{"formula": "La(C4H4O6)(H2O)7⁺ (aq)", "case": "capped square antiprismatic, singlet, ligand bound by 2 carboxyl O, protonated at alcohol O ×2; ligand, in any protonation state: L-tartrate", "xc": "B3LYP-D4/C-PCM with 12 explicit outer waters", "average distance from lanthanum to the coordinated carboxyl oxygen [angstrom]": 2.600, "average La–Ow bond distance [angstrom]": 2.681, "number of H-bonds donated to outer-shell waters": 11, "nHB accepted from outer-shell waters": 6}
{"formula": "aqueous [La(C2H3O2)(H2O)8]²⁺ ion", "case": "tricapped trigonal prismatic, singlet, ligand bound by 1 carboxyl O; ligand, in any protonation state: acetate", "xc": "B3LYP-D4/C-PCM with 12 explicit outer waters", "average distance from lanthanum to the coordinated carboxyl oxygen [angstrom]": 2.628, "average La–Ow bond distance [angstrom]": 2.673, "number of H-bonds donated to outer-shell waters": 11, "nHB accepted from outer-shell waters": 5}